Computed values

Ni2RuCo3Sc6 (I4mm, no. 107)
functional: PBEsol+SOC
net moment: 0.07 μB per atom

Co4PdPt (F-43m, no. 216)
functional: r2SCAN meta-GGA
net moment: 1.42 μB per atom

D019 GaFe3 (P63/mmc, no. 194), under biaxial strain of +1.6% in the (10-10) plane
functional: MS-B86bl
net moment: 1.79 μB per atom

NbMnSc2O7 (Cm, no. 8)
functional: PBEsol+SOC
net moment: 0.36 μB per atom

karelianite (V2O3), ε_biax = -3% in the (10-10) plane, all other strains zero
functional: optB88-vdW+U
net moment: 0.80 μB per atom

GaMoOCl4 (C2, no. 5)
functional: r2SCAN meta-GGA
net moment: 0.14 μB per atom

PbMn3 (Pm-3m, no. 221)
functional: GGA-PBEsol
remark: not the ground state
net moment: 1.80 μB per atom

VCa2O3 (Immm, no. 71), uniaxial ε_[010] = +1.6%, ε_⊥ = 0
functional: HISS
net moment: 0.00 μB per atom